- CuCl (Pm-3m, cubic): PET-MAD-S 1.6+D3(BJ) (machine-learned potential) energy relative to the I41/amd structure 380.9 meV/atom